Computed values

| crystal | case | method | remark | isotropic ¹¹⁵In hyperfine coupling [MHz] | principal ¹¹⁵In hyperfine value (smallest in size) [MHz] | principal ¹¹⁵In hyperfine value (middle in size) [MHz] | principal ¹¹⁵In hyperfine value (largest in size) [MHz] |
|---|---|---|---|---|---|---|---|
| low-density amorphous structure of InGaZnO$_{4}$ at 5.24 grams per cubic centimetre | In atom (neighbours O at 2.08, 2.08, 2.09, 2.20 and 2.28 Å; nearest metal Zn at 3.09 Å; 4.31 Å from the defect) at an O vacancy holding one H (charge 0; as H on metal; the missing O was bonded to 2 In and 2 Zn; nearest metals In at 2.0 Å, Zn at 2.2 Å, Zn at 2.2 Å, In at 2.2 Å and Ga at 2.7 Å) | LAK on r2SCAN geometries | not checked against measurements; a learned potential made the glass; it may ionize in a larger cell; the isotropic part lacks core polarization; this form is never the stable one in HSE06 | 116 | 111 | 112 | 124 |
| amorphous In-Ga-Zn oxide (In:Ga:Zn = 3:2:1) | In atom (neighbours O at 2.08, 2.09, 2.14 and 2.15 Å; nearest metal Ga at 3.04 Å; 1.94 Å from the defect) at an O vacancy with one H 3.3 Å away (charge 0; as H on metal; the missing O was bonded to 1 Ga and 3 Zn; the metals nearest to the vacant site are Ga at 1.7 Å, In at 1.9 Å, Zn at 2.2 Å, Ga at 3.3 Å and In at 3.8 Å) | r2SCAN | not checked against measurements; a learned potential made the glass; this method's Ga and In couplings were 30 to 70% too small in two measured radicals; the isotropic part lacks core polarization; this form is never the stable one in HSE06 | 1551 | 1491 | 1497 | 1665 |